Computed values

r2SCAN gives the (001) face of Y4CuIn [#11] (8.4 Å thick) a mean nearest-neighbour (NN) spacing of 2.873 angstrom, a slab thickness d between the centres of the outermost atoms of 6.839 angstrom and a shortest interatomic contact of 2.734 angstrom.

r2SCAN predicts that the (110) face of Sc3Se2S2 [#12] (3.5 Å thick) has a mean nearest-neighbour (NN) spacing of 2.490 angstrom, a slab thickness d between the centres of the outermost atoms of 2.771 angstrom and a shortest interatomic contact of 2.454 angstrom.

HSE06 predicts that the (101) surface of ZnAl2Se4 [I-42m] (4.9 Å film) has a mean nearest-neighbour (NN) spacing of 2.393 angstrom, a slab thickness d between the centres of the outermost atoms of 3.479 angstrom and a shortest interatomic contact of 2.345 angstrom.

PBEsol predicts that the (100) face of ordered InSe0.5S0.5 [#10] (13.9 Å thick) has a mean nearest-neighbour (NN) spacing of 2.588 angstrom, a slab thickness d between the centres of the outermost atoms of 12.53 angstrom and a shortest interatomic contact of 2.456 angstrom.

r2SCAN gives the (100) face of TaCo4Al3 [#139] (6.1 Å thick) a mean nearest-neighbour (NN) spacing of 2.461 angstrom, a slab thickness d between the centres of the outermost atoms of 4.161 angstrom and a shortest interatomic contact of 2.394 angstrom.

r2SCAN gives the (10-10) face of ZrNi2Sn [#194] (3.7 Å thick) a mean nearest-neighbour (NN) spacing of 2.414 angstrom, a slab thickness d between the centres of the outermost atoms of 2.393 angstrom and a shortest interatomic contact of 2.347 angstrom.

r2SCAN predicts that the (100) face of Ti3Ga [#59] (6.9 Å thick) has a mean nearest-neighbour (NN) spacing of 2.682 angstrom, a slab thickness d between the centres of the outermost atoms of 4.595 angstrom and a shortest interatomic contact of 2.583 angstrom.

r2SCAN gives the (010) face of RhCu5Al6 [#65] (18.9 Å thick) a mean nearest-neighbour (NN) spacing of 2.533 angstrom, a slab thickness d between the centres of the outermost atoms of 17.02 angstrom and a shortest interatomic contact of 2.505 angstrom.